At the HSE06 level, a Mg substitutional on Al adjacent to an O vacancy in theta-Al2O3 (C2/m, monoclinic) (charge 0, spin 1/2, on the O site with 3 Al at a mean 1.83 Å and the Al site with 6 O at a mean 1.93 Å, about C1 symmetry, nucleus: O with 3 Al at 1.74 to 1.89 Å, 1.74 Å from the atom with the most spin, the higher in isotropic coupling's size of 2 such) (remark: this charge is never the stable one) shows a p contribution to the site's PAW-sphere spin magnetisation of 0.029 electrons.
According to HSE06, a Ca substitutional on Ga adjacent to a Cd substitutional on Ga in GaN (charge -1, spin 1/2, about Cs symmetry, nucleus: N with 2 Ga at 1.90 Å, 1 Cd at 2.18 Å and 1 Ca at 2.24 Å, with the most spin) has a p contribution to the site's PAW-sphere spin magnetisation of 0.494 electrons.
According to HSE06, an O substitutional on N adjacent to a Si substitutional on Al in AlN (charge +1, spin 1/2, about Cs symmetry, nucleus: N with 1 Si at 1.78 Å and 3 Al at 1.92 to 1.95 Å, 1.78 Å from the atom with the most spin, mean of 2 alike) (remark: this charge is never the stable one) has a p contribution to the site's PAW-sphere spin magnetisation of 0.033 electrons.
According to HSE06, a Mg substitutional on B in BN (F-43m, cubic) (charge 0, spin 1/2, about C3v symmetry, nucleus: N with 4 B at 1.56 to 1.57 Å, 2.34 Å from the atom with the most spin, mean of 3 alike) has a p contribution to the site's PAW-sphere spin magnetisation of 0.056 electrons.
At the HSE06 level, a S substitutional on O adjacent to a S substitutional on O in monoclinic HfO2 (charge -1, spin 1/2, on the O site with 3 Hf at a mean 2.08 Å and the O site with 3 Hf at a mean 2.08 Å, about C1 symmetry, nucleus: O with 3 Hf at 2.00 to 2.13 Å, 3.28 Å from the atom with the most spin) shows a p contribution to the site's PAW-sphere spin magnetisation of 0.018 electrons.
At the HSE06 level, a Be substitutional on Si in 4H-SiC (P6_3mc, hexagonal) (4H polytype, charge -1, spin 1/2, on the hexagonal site of Si, about Cs symmetry, nucleus: Be with 3 C at 1.82 to 1.83 Å, part of the defect, 2.29 Å from the atom with the most spin) shows a p contribution to the site's PAW-sphere spin magnetisation of 0.019 electrons.
According to HSE06, a Hf substitutional on Ga adjacent to an O self-interstitial in β-Ga2O3 (charge 0, spin 1/2, on the Ga site with 6 O at a mean 2.00 Å, about C1 symmetry, nucleus: O with 3 Ga at 1.81 to 1.96 Å, 4.41 Å from the atom with the most spin) (remark: this charge is never the stable one) has a p contribution to the site's PAW-sphere spin magnetisation of 0.020 electrons.
According to HSE06, a Ge substitutional on Zr adjacent to a Ta substitutional on Zr in monoclinic ZrO2 (P2_1/c, monoclinic) (charge 0, spin 1/2, about C1 symmetry, nucleus: O with 3 Zr at 2.10 to 2.22 Å, 2.42 Å from the atom with the most spin) (remark: this charge is never the stable one) has a p contribution to the site's PAW-sphere spin magnetisation of 0.042 electrons.
According to HSE06, a Hf substitutional on La adjacent to an O vacancy in hexagonal La2O3 (charge -2, spin 3/2, on the O site with 4 La at a mean 2.39 Å, about C3v symmetry, nucleus: O with 1 Hf at 2.02 Å and 3 La at 2.43 to 2.67 Å, 2.67 Å from the atom with the most spin, mean of 3 alike) (remark: the ground state is unsure) has a p contribution to the site's PAW-sphere spin magnetisation of 0.026 electrons.
According to HSE06, a Ga substitutional on Mg adjacent to a Mg vacancy in MgO (charge +1, spin 1, about C2v symmetry, nucleus: O with 6 Mg at 2.08 to 2.15 Å, 2.93 Å from the atom with the most spin, mean of 4 alike) has a p contribution to the site's PAW-sphere spin magnetisation of 0.027 electrons.
According to HSE06, a W substitutional on In in InGaZnO4 (P2/m, monoclinic) (Ga and Zn ordered in rows, charge +1, spin 1, on the In site with 6 O at a mean 2.19 Å, about C2h symmetry, nucleus: O with 1 Ga at 1.95 Å and 3 In at 2.20 to 2.24 Å, 3.99 Å from the atom with the most spin, mean of 2 alike) (remark: sensitive to the k-mesh) has a p contribution to the site's PAW-sphere spin magnetisation of 0.007 electrons.
According to HSE06, a Zn substitutional on In adjacent to a Zr substitutional on In in c-In2O3 (charge +1, spin 1/2, on the In site with 6 O at a mean 2.19 Å and the In site with 6 O at a mean 2.19 Å, about C1 symmetry, nucleus: O with 4 In at 2.15 to 2.27 Å, 2.66 Å from the atom with the most spin) has a p contribution to the site's PAW-sphere spin magnetisation of 0.075 electrons.
According to HSE06, a Bi substitutional on Si in beta-Si3N4 (charge 0, spin 1/2, about Cs symmetry, nucleus: N with 2 Si at 1.70 Å and 1 Bi at 2.09 Å, 3.32 Å from the atom with the most spin) (remark: this charge is never the stable one) has a p contribution to the site's PAW-sphere spin magnetisation of 0.060 electrons.
According to HSE06, Ag on Zn's site next to Mg on Zn's site in wurtzite ZnO (P63mc) (charge 0, spin 1/2, about C1 symmetry, nucleus: O with 4 Zn at 1.98 to 2.00 Å, 3.05 Å from the atom with the most spin) has a p contribution to the site's PAW-sphere spin magnetisation of 0.009 electrons.
At the HSE06 level, N on O's site next to N on O's site in anatase TiO2 (I41/amd) (charge -1, spin 1/2, about C1 symmetry, nucleus: Ti with 2 N at 1.87 to 1.96 Å and 4 O at 1.96 to 2.04 Å, 1.96 Å from the atom with the most spin) (remark: this charge is never the stable one) shows a p contribution to the site's PAW-sphere spin magnetisation of -0.003 electrons and an integrated d spin density inside the atomic PAW sphere of -0.049 electrons.
At the HSE06 level, a N substitutional on O adjacent to a N substitutional on O in HfZrO4 (Pc, monoclinic) (polar orthorhombic phase, Hf and Zr in alternate (001) planes, charge -1, spin 1/2, on the O site with 2 Hf and 1 Zr at a mean 2.11 Å and the O site with 2 Hf and 2 Zr at a mean 2.19 Å, about C1 symmetry, nucleus: N with 2 Hf at 2.10 to 2.17 Å and 1 Zr at 2.21 Å, part of the defect and with the most spin) (remark: this charge is never the stable one) shows a p contribution to the site's PAW-sphere spin magnetisation of 0.510 electrons.
According to HSE06, an Al substitutional on Y adjacent to an O vacancy in cubic Y2O3 (charge +1, spin 1/2, on the Y site with 6 O at a mean 2.28 Å, about C1 symmetry, nucleus: O with 1 Al at 1.87 Å and 3 Y at 2.37 to 2.53 Å, 2.37 Å from the atom with the most spin) has a p contribution to the site's PAW-sphere spin magnetisation of 0.009 electrons.
According to HSE06, a Hf substitutional on Si adjacent to a S substitutional on O in α-quartz SiO2 (charge +3, spin 1/2, about C1 symmetry, nucleus: O with 1 Si at 1.66 Å and 1 Hf at 1.89 Å, 2.93 Å from the atom with the most spin) has a p contribution to the site's PAW-sphere spin magnetisation of 0.011 electrons.
According to HSE06, an Al substitutional on Sn adjacent to a N substitutional on O in rutile SnO2 (P4_2/mnm, tetragonal) (charge -1, spin 1/2, about C2v symmetry, nucleus: O with 3 Sn at 2.04 to 2.09 Å, 2.74 Å from the atom with the most spin) has a p contribution to the site's PAW-sphere spin magnetisation of -0.001 electrons.
At the HSE06 level, N on As's site next to Sn on Ga's site in zinc-blende GaAs (F-43m) (charge 0, spin 1/2, about C3v symmetry, nucleus: N with 3 Ga at 2.03 Å and 1 Sn at 2.37 Å, part of the defect and with the most spin) shows a p contribution to the site's PAW-sphere spin magnetisation of 0.120 electrons.
According to HSE06, N on O's site next to O on N's site in Si2N2O (Cmc21) (charge +1, spin 1/2, about C1 symmetry, nucleus: N with 2 Si at 1.66 to 1.70 Å, part of the defect and with the most spin) has a p contribution to the site's PAW-sphere spin magnetisation of 0.516 electrons.
At the HSE06 level, Os on Ti's site in tetragonal SrTiO3 (I4/mcm) (charge +1, spin 3/2, about C1 symmetry, nucleus: O with 1 Os at 1.93 Å, 1 Ti at 2.06 Å and 2 Sr at 2.73 to 2.75 Å, 1.93 Å from the atom with the most spin) (remark: some of the distortion may be the host's own) shows a p contribution to the site's PAW-sphere spin magnetisation of 0.114 electrons.